Computed values

Compound & Space group & Method & Formation energy [eV atom⁻¹] \\
\hline
La2Si2O7 & C2/m & MS1 & -3.32 \\